First-principles data

| Crystal | Symmetry | System | Theory | Remark | Result |
|---|---|---|---|---|---|
| (100)-oriented SrNiAs₂ surface | Cmcm | 8.7 Å slab | HSE06 | - | calculated band gap 0.00 eV |
| Li2BaSrSb2 | P-3m1 | - | HSE06 | - | lattice constant a 4.854 Å; lattice constant c 8.762 Å; density 4.480 g/cm³; mean distance to the nearest neighbour 3.043 Å; shortest distance between two atoms 2.806 Å |
| W4Mo3CrC8 | Amm2 | neutral Mo vacancy (site 2 of 3), 32-atom cell | BLYP | - | density of states within about 0.4 eV of the Fermi level 0.295 states/eV per atom |
| WMo2Se2Te4 | P-6m2 | Sb substituting for W, 1 in 4 | r2SCAN | doubtful | net spin moment of the cell 0.125 μB; largest spin moment on one atom 0.030 μB |
| Ba₅Bi₂O₂ | P4/mmm | Sn at the Bi position (Sn_Bi) (12-fold site), substituted fraction x = 1/8 | rev-vdW-DF2 | doubtful | net spin moment of the cell 0.003 μB; largest spin moment on one atom 0.000 μB |
| (010)-oriented HT-TiPtGe surface | - | 5.8 Å slab | PBEsol | - | work function 4.56 eV |
| HfNbSnS₆ | P312 | isolated sheet, layer count 2 | LDA | - | work function 6.25 eV |
| Ta₂NbMoCo₈ | P3m1 | neutral interstitial B atom (Bᵢ), 36 atoms per supercell, pure elements as reference | r2SCAN | - | formation energy 0.86 eV |
| TaV₃Pt₁₂ | Fmm2 | - | PBEsol | - | density of states within about 0.4 eV of the Fermi level 0.821 states/eV per atom; energy of mixing from VPt3 and TaPt3 in the Pmmn structure 4.856 meV/atom |
| (010)-oriented CdS surface | Pmmn | 6.4 Å slab | HSE06 | - | surface energy 0.29 J/m² |
| CsSbCl6 | R-3 | neutral Cl vacancy, 32-atom cell, from the pure elements | r2SCAN | - | formation energy 1.48 eV |
| YIr₃ | C2/m | - | vdW-DF-cx | - | density of states within about 0.4 eV of the Fermi level 0.901 states/eV per atom |
| Ti₄Mn₃Rh | Pmmm | - | PBEsol | - | density of states within about 0.4 eV of the Fermi level 0.859 states/eV per atom; spin polarisation near the Fermi level -23.63 %; largest spin moment on one atom 0.513 μB |
| LaCu₄In | F4̄3m | - | PET-OMat-S (machine-learned potential) | - | bulk modulus 84 GPa |
| CuBiS2 | Fdd2 | (100) surface, 7.6 Å film | vdW-DF3-opt1 | doubtful: it includes the strain energy of another functional's geometry | surface energy 0.34 J/m² |
| Hg2Zn3Te5 | Cm | (010) surface, 8.8 Å film | LDA | - | calculated smallest direct gap 1.264 eV |
| LaYO₃ | P3m1 | neutral O vacancy defect (Vac_O) (3-fold site), 30-atom host supercell | HSE06@PBE | - | calculated widest gap near the Fermi level 3.851 eV; calculated gap between filled and empty levels 1.844 eV |
| Ni8Cu2Au | C2/m | - | optPBE-vdW | doubtful: it includes the strain energy of another functional's geometry | formation energy 0.07 eV per atom |
| Cs2WClBr5 | #107 | neutral tungsten-on-bromine antisite (site 1 of 2), 36-atom simulation cell | r2SCAN | - | mean outward shift of the defect site's first shell of neighbours -1.634 Å; largest shift of a host atom 1.634 Å |
| HfNbNiSi₂ | C2/m | - | PBEsol | - | density of states within about 0.4 eV of the Fermi level 0.506 states/eV per atom |
| CaAl₂O₄ | P2₁/m | Be at the Al position (Be_Al) (site 2 of 2), substituted fraction x = 1/8 | HSE06 | - | calculated widest gap near the Fermi level 6.402 eV; calculated gap between filled and empty levels 0.000 eV; largest spin moment on one atom 0.390 μB |
| Pd₃In₂Sb | - | (110)-oriented film, thickness t ≈ 12 Å (ordered-cell indices) | HSE06 | - | calculated band gap 0.00 eV |
| ScCrW₄ | Cm | - | HSE06 | - | volume 15.8 Å³ per atom |
| ordered Mg₀.₃₇₅Zn₀.₆₂₅S | P3m1 | neutral Zn vacancy defect (Vac_Zn) (site 3 of 5), 48 atoms per supercell, pure elements as reference | r²SCAN+rVV10 | - | formation energy 4.89 eV |